full-Heusler Co₂FeGe
functional: DFT (PBEsol)
electron phonon coupling lambda (carriers by spin, minority): 0.92
transport electron phonon coupling (carriers by spin, minority): 0.85